Simulation summary

ScInCrWO8 [P3m1] was studied in r2SCAN meta-GGA (remark: doubtful: the cell and its end members may not have kept one structure), where its energy of mixing from ScInW2O8 and ScInCr2O8 in the P-3m1 structure equals 6.334 meV/atom.